Computed values

Pd₆IrMn (space group Fm3̄m, no. 225) was studied in r2SCAN meta-GGA, where its real part of the dielectric function at 633 nm equals -14 and its ε_2 at 633 nm equals 16.
Ag₇Mg₁₂Ba₂ (space group P6̄, no. 174) was studied in r2SCAN meta-GGA, where its shortest Mg–Ag distance equals 2.66 Å, its shortest Ba–Mg distance equals 3.58 Å and its shortest Ba–Ag distance equals 3.60 Å.
KBeInF6 (space group P21/m) was studied in r2SCAN meta-GGA, where its mean atomic volume equals 12.2 A^3/atom.
CdMg₂TeSe₂ (space group Cmc2₁, no. 36) was studied in r2SCAN+rVV10, where its average electron effective mass equals 0.19 m_0.